Simulation summary

Q: What does optB88-vdW give for antimony on the selenium site (Sb$_{\mathrm{Se}}$) (site 1 of 2) in ScInSe$_{2}$ (scandium indium selenide) (R3m, no. 160) (1 of 26 replaced) (remark: doubtful: it includes the strain energy of another functional's geometry)?
A: The substitution energy is 2.45 eV.

Q: What does DFT-HSE06 give for potassium on the strontium site (K$_{\mathrm{Sr}}$) in SrCa$_{2}$ZnN (strontium calcium zinc nitride) (Pmmm, no. 47) (1 of 6 replaced)?
A: The substitution energy is 1.47 eV.

Task: estimate the DFT-HSE06 result for lutetium on the yttrium site (Lu$_{\mathrm{Y}}$) in Mg-Y-Pd compound Mg$_{3}$YPd$_{4}$ (P4/mmm, no. 123) (1 of 4 replaced) (remark: doubtful: it includes the strain energy of another functional's geometry).
Answer: substitution energy -0.12 eV

Task: estimate the DFT-r2SCAN result for titanium on the niobium site (Ti$_{\mathrm{Nb}}$) in Hf-Nb-Mo compound HfNb$_{2}$Mo$_{3}$ (P4/mmm, no. 123) (1 of 8 replaced).
Answer: substitution energy 0.25 eV

Q: What does vdW-DF-cx give for silver on the copper site (Ag$_{\mathrm{Cu}}$) (4-fold site) in La-Pd-Cu-Al compound La$_{2}$PdCu$_{3}$Al$_{4}$ (C222, no. 21) (1 of 9 replaced) (remark: doubtful: it includes the strain energy of another functional's geometry)?
A: The substitution energy is -0.09 eV.

Task: estimate the DFT-r2SCAN result for arsenic on the cobalt site (As$_{\mathrm{Co}}$) in L10 CoPt (1 of 16 replaced) (remark: doubtful: the cells may be in different spin or electronic states, so their differences needn't come from the stated change).
Answer: substitution energy 0.31 eV

Task: estimate the DFT-HSE06 result for Ti substituting for Sc (next to 1 Pd, 4 Rh and 3 Zn) in Sc4Rh2PdZn (R-3m) (1 in 16).
Answer: substitution energy 0.70 eV

Q: What does DFT-PBEsol give for cobalt on the aluminum site (Co$_{\mathrm{Al}}$) (site 3 of 3) in Ti-Al compound TiAl$_{2}$ (Cmmm, no. 65) (1 of 24 replaced)?
A: The substitution energy is 0.46 eV.